Calculated properties

rhombohedral Sr₃CaGe₈ [R32], (12-32)-oriented surface by r2SCAN meta-GGA → E_surf 0.67 J m-2
tetragonal Tm₂Au₂Sn [P4₂/mnm] by r2SCAN meta-GGA → mass density 12.69 g cm⁻³, energy above the convex hull of competing phases 37 meV atom⁻¹, N(E_F) 0.27 per eV per atom
monoclinic SrBi₂ [P2₁/m] by r²SCAN+rVV10 → net magnetization 0.00 μ_B/atom
triclinic Cs₂Fe₂ZrMo₆O₂₄ [P-1] by r²SCAN+U, with HSE06's ε∞ → static ε_r 10.3